{"compound": "LiRhAl2", "space_group": "Fm-3m", "system": "biaxially strained by +2% in the (001) plane, cell otherwise fixed", "method": "PET-OMat-S (machine-learned potential)", "remark": "without LO-TO splitting", "maximum zone-center phonon frequency (no LO-TO splitting) [cm-1]": 417}
{"compound": "In3GaP4", "space_group": "P-43m", "system": "-3% strain along [110], no Poisson relaxation", "method": "GGA-PBE", "remark": "without LO-TO splitting", "maximum zone-center phonon frequency (no LO-TO splitting) [cm-1]": 331}
{"compound": "PbSnBr4", "space_group": "P4/nmm", "method": "rVV10", "remark": "without LO-TO splitting", "maximum zone-center phonon frequency (no LO-TO splitting) [cm-1]": 158}
{"compound": "Co3IrSi4", "space_group": "R3", "method": "GFN1-xTB (tight binding)", "remark": "without LO-TO splitting", "maximum zone-center phonon frequency (no LO-TO splitting) [cm-1]": 387}